Calculated properties

* PbCdTe2 in R-3m, (11-20) surface, 11.2 Å film: RPBE (remark: doubtful: the gap is so narrow that the bands may be crossed or inverted) calculated energy gap 0.05 eV
* MgSiO3 in C2/m, (100) surface, 18.8 Å film: PBE+D4 calculated energy gap 4.38 eV [measured: bulk MgSiO3 (enstatite, Pbca): band gap = 8.8 eV (300 K, normal-incidence specular reflectance)]
* ordered Sn0.5Ge0.5SSe in C2/m, monoclinic, isolated sheet, 1-layer-thick film: GLLB-SC calculated energy gap 0.75 eV
* CsKLiLaCl6 in I-4m2: HSE06@PBE (remark: doubtful: the result may have an error that comes from the set-up or the analysis) calculated energy gap 8.16 eV